Calculated properties

Within PBEsol, CaMg2P2O8 (P-3) is found to have a second-order elastic constant C33 of 125.7 GPa, a second-order elastic constant C44 of 26.53 GPa, a ν_VRH of 0.343, a vL (polycrystal) of 6.932 km s⁻¹, a transverse sound velocity vt of the polycrystalline aggregate of 3.388 km s⁻¹ and a θD from the mean sound velocity of 476.9 K.

Within PBEsol, HfTi3C2As2 (P3m1) is found to have a second-order elastic constant C33 of 305.2 GPa, a second-order elastic constant C44 of 155.2 GPa, a ν_VRH of 0.303, a vL (polycrystal) of 6.155 km s⁻¹, a transverse sound velocity vt of the polycrystalline aggregate of 3.271 km s⁻¹ and a θD from the mean sound velocity of 456.4 K.

Na2Li2SrP2 (R-3m) was studied in PBEsol, where its second-order elastic constant C33 equals 58.07 GPa, its second-order elastic constant C44 equals 27.50 GPa, its ν_VRH equals 0.185, its vL (polycrystal) equals 5.613 km s⁻¹, its transverse sound velocity vt of the polycrystalline aggregate equals 3.489 km s⁻¹ and its θD from the mean sound velocity equals 418.8 K.

ZrCoGe (P4/nmm) was studied in vdW-DF2, where its second-order elastic constant C33 equals 237.3 GPa, its second-order elastic constant C44 equals 56.43 GPa, its ν_VRH equals 0.274, its vL (polycrystal) equals 5.361 km s⁻¹, its transverse sound velocity vt of the polycrystalline aggregate equals 2.990 km s⁻¹ and its θD from the mean sound velocity equals 386.1 K.